DFT results

With r2SCAN meta-GGA, we obtain for Al3Sb on an a-HfO2 substrate (remark: a learned potential made the glass) a Φm,vac (separated metal slab) of 4.26 eV and a rigid work of separation of 1.96 J m⁻².

With HSE06 with r2SCAN's spin-orbit shift, we obtain for an InOCl/PtO2 van der Waals heterostructure a calculated band gap Eg of PtO2 of 3.43 eV and a calculated band gap Eg of InOCl of 4.25 eV.

Calculations on the face-centered cubic Au(110)/orthorhombic Sr2Ta2O7(010) contact with r2SCAN+rVV10 with HSE06 band edges (remark: this method failed a lab check: a barrier's change between two metals on one substrate) yield an electron Schottky barrier of 1.26 eV and a hole Schottky barrier of 3.09 eV.

With r2SCAN+rVV10 with HSE06 band edges, we obtain for the cubic VH2(111)/4H SiC(10-10) contact (remark: this method failed a lab check: a barrier's change between two metals on one substrate) an electron Schottky barrier of 1.41 eV and a hole Schottky barrier of 1.73 eV.

With r2SCAN+rVV10, we obtain for face-centered cubic Au(111) on top of tetragonal CuAlSe2(103) (remark: this method failed a lab check: work of separation) an interface separation energy of 1.03 J m⁻².

Calculations on monoclinic InGa2N3 in No. 8 with r2SCAN+rVV10 yield an E_form of -0.5 eV/atom.

With r2SCAN meta-GGA, we obtain for tetragonal ZrCuSiAs (112) in No. 129 a WF of 4.4 eV.

Calculations on the cubic Tl2PtCl6(100)/monoclinic La2SiO5(010) heterointerface with r2SCAN+rVV10 with HSE06 band edges yield a valence-band offset (Tl2PtCl6 minus La2SiO5) of -0.0360 eV and a conduction-band offset (Tl2PtCl6 minus La2SiO5) of -3.72 eV.

Calculations on hexagonal Be(0001) on top of hexagonal close-packed Lu(0001) with r2SCAN+rVV10 yield an interface separation energy of 3.39 J m⁻², a shortest distance across the interface of 2.61 Å and a contact potential difference Φ(Be) − Φ(Lu) of 1.88 eV.

Calculations on the β-Ga1.75In0.25O3/β-Al0.5In0.25Ga1.25O3 interface, strained to β-Ga1.75In0.25O3 (001) with a dielectric-dependent hybrid+SOC (remark: this method failed a lab check: barrier for holes) yield a valence-band offset (β-Ga1.75In0.25O3 minus β-Al0.5In0.25Ga1.25O3) of -0.0855 eV.

Calculations on orthorhombic Ga2GeO5 in No. 58 with DD-r2SCANH with spin-orbit coupling yield an offset of the lowest direct gap above the band gap computed with DD-r²SCANH of 0.00 eV.

With r2SCAN+rVV10, we obtain for body-centered cubic Ta(100) on top of tetragonal BaAu2O4(100), lattice match 2 a shortest distance across the interface of 1.90 Å and an interface dipole potential of -1.07 eV.

With r2SCAN+rVV10 with HSE06 band edges, we obtain for the tetragonal PbTiO3(100)/tetragonal AlInAs2(112) [zincblende (110)] heterointerface, lattice match 2 a valence-band offset (PbTiO3 minus AlInAs2) of -1.90 eV and a conduction-band offset (PbTiO3 minus AlInAs2) of -0.438 eV.

Calculations on Ni3Ir on an a-HfO2 substrate with r2SCAN meta-GGA (remark: a learned potential made the glass) yield a Φm,vac (separated metal slab) of 4.42 eV and a rigid work of separation of 1.98 J m⁻².

With r2SCAN+rVV10 with HSE06 band edges, we obtain for the CsCl-type ErMg(110)/rhombohedral GeTe(11-20) contact (remark: this method failed a lab check: a barrier's change between two metals on one substrate; 4f levels left out) an electron Schottky barrier of 0.635 eV.

With r2SCAN+rVV10, we obtain for monoclinic TaTe2(20-1) on top of monoclinic Ta2O5(100) (remark: this method failed a lab check: work of separation) an interface separation energy of 0.330 J m⁻².